Computed values

We ran HSE on ordered Na0.5Cs0.5SrCl3 [R3] (on the lattice of NaSr2TlCl6) and found that its calculated electronic band gap is 6.49 eV.
We ran r²SCAN on Hf4Mo [I4/m] and found that its calculated electronic band gap is 0.00 eV.
When Al3As2Bi [P3m1] (on the lattice of Al3As2Sb) is calculated with r2SCAN0, the calculated electronic band gap is 1.56 eV.
When Li2SiSSe2 [Cmc21] is calculated with r²SCAN, the calculated electronic band gap is 2.78 eV.
We ran evGW@r2SCAN on chalcopyrite CuGaS2 [I-42d] and found that its calculated electronic band gap is 1.92 eV. When it is measured, the band gap is 2.53 eV (chalcopyrite, 298 K, direct).
We ran r²SCAN on Zr6AlC [R-3] and found that its calculated electronic band gap is 0.00 eV.
We ran HSE on Ag2HgSnS2Se2 [Fmm2] and found that its calculated electronic band gap is 0.66 eV.
We ran DD-PBE0 on SrZnC2O6 [R-3] (+1.5% biaxial strain in the (10-10) plane, other dimensions held) and found that its calculated electronic band gap is 7.98 eV.
We ran CAM-B3LYP on ordered Ge0.6Si0.4 [R-3m] (+3% biaxial strain in the (0001) plane) and found that its calculated electronic band gap is 3.03 eV. In experiments on Ge0.6Si0.4 (alloy, amorphous), the optical gap is 1.41 eV (film, hydrogenated alloy).
When Bi2O2Se [I4/mmm] is calculated with r²SCAN, the calculated electronic band gap is 0.83 eV.
We ran HSE on Cs2MgCl4 [I4/mmm] (on the lattice of Cs2CdCl4) and found that its calculated electronic band gap is 5.87 eV.
We ran DSH on Zn3SeTeS [Cc] and found that its calculated electronic band gap is 2.62 eV.
We ran PBEsol+SOC on BaCd2O3 [P-3m1] and found that its calculated electronic band gap is 0.78 eV.
We ran LDA on In2GaAlP4 [Pm] and found that its calculated electronic band gap is 0.90 eV. In the lab, Al0.25Ga0.25In0.5P (alloy, F-43m) shows a band gap of 2.25 eV (disordered alloy, at direct-indirect crossover composition).
We ran r²SCAN on Hf2ZrRh [P4/mmm] (-1.6% uniaxial strain along [110]) and found that its calculated electronic band gap is 0.00 eV.
We ran QSGW on Li2PbGeSe2S2 [Fmm2] and found that its calculated electronic band gap is 3.26 eV.
When Rb2CaCl2I2 [I4/mmm] (+1% biaxial strain in the (001) plane) is calculated with TASK, the calculated electronic band gap is 6.07 eV.
We ran HSE on VGeAs [I4mm] (on the lattice of NbGeAs) and found that its calculated electronic band gap is 0.00 eV.
When ZnO [P63mc] (+1% biaxial strain in the (11-20) plane, other dimensions held) is calculated with MS0, the calculated electronic band gap is 0.91 eV. When unstrained ZnO (hexagonal) is measured, the band gap is 3.2 eV (300 K, direct).
We ran HSE on Sc3HfTa2P6 [C2/m] and found that its calculated electronic band gap is 0.00 eV.
We ran vdW-DF on LaIr [Cmcm] and found that its calculated electronic band gap is 0.00 eV.
When Ni3Au3Pd2 [C222] is calculated with HSE, the calculated electronic band gap is 0.00 eV.
We ran PBEsol0 on Mg2GaBiO6 [R3] (-4.5% biaxial strain in the (10-10) plane, other dimensions held) and found that its calculated electronic band gap is 4.24 eV.
When h-BN [P63/mmc] (+1.2% shear strain between [11-20] and [0001]) is calculated with GW (G0W0 from r2SCAN), the calculated electronic band gap is 6.05 eV. Measurements on unstrained BN (hexagonal (α-BN), P63/mmc) find a band gap of 6.0 eV (approximate).
We ran HSE on Mg2GeO4 [Imma] and found that its calculated electronic band gap is 4.93 eV. Experimentally, Mg2GeO4 (spinel, Fd-3m) has an optical gap of 5.1 eV (film, spectroscopic ellipsometry).
We ran LDA on HfAg [P4/nmm] and found that its calculated electronic band gap is 0.00 eV.
When N2O [Pnma] (at 4 GPa) is calculated with DD-RSH-CAM, the calculated electronic band gap is 10.42 eV.
When CsSnTe3 [P-1] is calculated with DD-RSH-CAM, the calculated electronic band gap is 1.38 eV.
When 2H-CuAlO2 (-2.4% biaxial strain in the (11-20) plane) is calculated with r2SCANh, the calculated electronic band gap is 3.44 eV.
When Si5CGe4 [I-4m2] (+2.4% shear strain between [110] and [001]) is calculated with GFN1-xTB (tight binding), the calculated electronic band gap is 0.24 eV.
We ran r2SCAN+rVV10 on ZrMoTiTe6 [R3] and found that its calculated electronic band gap is 0.00 eV.
When ordered Sc0.5Al0.5N [P4/mmm] (+1.6% biaxial strain in the (001) plane, other dimensions held) is calculated with TASK, the calculated electronic band gap is 1.62 eV.